Li on Zn's site next to Sn on Ga's site in InGaZnO4 (P2/m) (with its cations ordered, net spin 1 μB at charge +1 and 0 μB at charge 0) was studied in HISS (remark: this method missed its lab check), where its transition level above valence band (+1/0) equals 0.73 eV and its transition level below conduction band (+1/0) equals 3.31 eV. Within r²SCAN+rVV10, substitutional Te on the S sublattice next to an adjacent V_S in the same S sublayer of unsupported monolayer 2H-WS2 (remark: such values missed their lab check) is found to have a transition level above valence band (0/-1) of 1.77 eV, a transition level below conduction band (0/-1) of 0.20 eV and a transition level relative to the vacuum level (0/-1) of -4.18 eV.